Computed values

Compound & Space group & Case & Method & Remark & Result \\
\hline
Ta2TiZrSi2 & P4mm, No. 99 & - & optB88-vdW & - & density of states within about 0.4 eV of the Fermi energy 0.519 states/eV per atom \\
PtSe2 & C2/m & - & rVV10 & - & density of states within about 0.4 eV of the Fermi energy 0.254 states/eV per atom; largest normal-mode wavenumber at the simulation cell's Brillouin-zone center 213.8 cm-1 \\
Nb2Te & P4/nmm, No. 129 & - & rVV10 & - & density of states within about 0.4 eV of the Fermi energy 0.716 states/eV per atom \\
GaAl3N2P2 & Cmm2, No. 35 & - & N12 & - & density of states within about 0.4 eV of the Fermi energy 0.138 states/eV per atom \\
Ga2AlCu6Mg3 & C2/m, No. 12 & - & PBEsol & - & density of states within about 0.4 eV of the Fermi energy 0.255 states/eV per atom; largest normal-mode wavenumber at the simulation cell's Brillouin-zone center 329.3 cm-1; energy relative to the composition-weighted average of MgCu2Ga and MgCu2Al in their P4/mmm forms 4.706 meV atom⁻¹ \\
SnZnCu2Se2S2 & Cmm2, No. 35 & - & r2SCAN & - & density of states within about 0.4 eV of the Fermi energy 0.151 states/eV per atom; largest normal-mode wavenumber at the simulation cell's Brillouin-zone center 306.6 cm-1; energy relative to the composition-weighted average of Cu2ZnSnS4 and Cu2ZnSnSe4 in their P-42m forms 6.620 meV atom⁻¹ \\
Co2PtNiAl2 & P-4m2 & - & HISS & - & density of states within about 0.4 eV of the Fermi energy 0.326 states/eV per atom \\
Ag4MgCaSe8 & I-4, No. 82 & - & r2SCAN & doubtful: the average over energy may be far from the value at the Fermi level itself, and can even change the other way & density of states within about 0.4 eV of the Fermi energy 0.292 states/eV per atom \\
Ti4SnGeAs2Te4 & I-42m & at 6 GPa & r2SCAN+D3(BJ) & - & density of states within about 0.4 eV of the Fermi energy 0.449 states/eV per atom \\
W2MoHf3N6 & R32, No. 155 & - & BEEF-vdW & - & density of states within about 0.4 eV of the Fermi energy 0.430 states/eV per atom \\
Ga3Ag3S3Te2Se & P31m, No. 157 & on the lattice of In3Ga3S3Te2Se & rev-vdW-DF2 & - & density of states within about 0.4 eV of the Fermi energy 0.488 states/eV per atom \\
Lu2SiGeS2 & P-4m2, No. 115 & - & PBEsol & - & density of states within about 0.4 eV of the Fermi energy 0.299 states/eV per atom; largest normal-mode wavenumber at the simulation cell's Brillouin-zone center 321.8 cm-1; energy relative to the composition-weighted average of LuGeS and LuSiS in their P4/nmm forms 3.752 meV atom⁻¹ \\
Zr8Co2NiPt & P422 & - & PBEsol & - & density of states within about 0.4 eV of the Fermi energy 1.202 states/eV per atom; G_VRH 29.23 GPa; Young's modulus (Voigt–Reuss–Hill average) 81.81 GPa; elastic tensor component C11 185.3 GPa; elastic tensor component C12 145.0 GPa; elastic tensor component C13 96.20 GPa \\
Ag5Au & Pmmm & - & BEEF-vdW & - & density of states within about 0.4 eV of the Fermi energy 0.267 states/eV per atom \\
CsCl-type AlPd & - & - & MS-PBEl & - & density of states within about 0.4 eV of the Fermi energy 0.308 states/eV per atom \\
NiNb2 & Fmmm, No. 69 & - & PBEsol & - & density of states within about 0.4 eV of the Fermi energy 0.852 states/eV per atom; largest normal-mode wavenumber at the simulation cell's Brillouin-zone center 259.7 cm-1 \\
MoSi5C6 & P3m1, No. 156 & - & GFN1-xTB (tight binding) & - & density of states within about 0.4 eV of the Fermi energy 0.267 states/eV per atom \\
ZnMg2Pd9 & P-3m1, No. 164 & - & PBEsol & - & density of states within about 0.4 eV of the Fermi energy 0.842 states/eV per atom; G_VRH 44.77 GPa; Young's modulus (Voigt–Reuss–Hill average) 122.9 GPa; largest normal-mode wavenumber at the simulation cell's Brillouin-zone center 275.2 cm-1; energy relative to the composition-weighted average of Pd3Zn and Pd3Mg in their Pm-3m forms 1.290 meV atom⁻¹; polycrystalline Poisson's ratio ν (Hill average) 0.373 \\
V4NiPd & P2/m & - & HSE06 & - & density of states within about 0.4 eV of the Fermi energy 0.722 states/eV per atom; largest normal-mode wavenumber at the simulation cell's Brillouin-zone center 326.5 cm-1; energy relative to the composition-weighted average of V2Pd and V2Ni in their Fmmm forms 1.437 meV atom⁻¹ \\
Cu2CaO3 & Pmmn, No. 59 & - & SCAN & - & density of states within about 0.4 eV of the Fermi energy 0.276 states/eV per atom \\
Sn4SiGe5 & Imm2, No. 44 & - & LDA & - & density of states within about 0.4 eV of the Fermi energy 0.115 states/eV per atom \\
Pt4Mo & I4/m, No. 87 & - & PBEsol & - & density of states within about 0.4 eV of the Fermi energy 0.885 states/eV per atom; largest normal-mode wavenumber at the simulation cell's Brillouin-zone center 209.5 cm-1 \\
Sc3IrPt2 & C2/m & - & BEEF-vdW & doubtful: the cells may differ in a second way, such as a distortion that only some of them made, so their differences needn't come from the stated change & density of states within about 0.4 eV of the Fermi energy 0.596 states/eV per atom \\
Ni6VTiSc4 & C2/m, No. 12 & at 5 GPa & r2SCAN & - & density of states within about 0.4 eV of the Fermi energy 0.735 states/eV per atom \\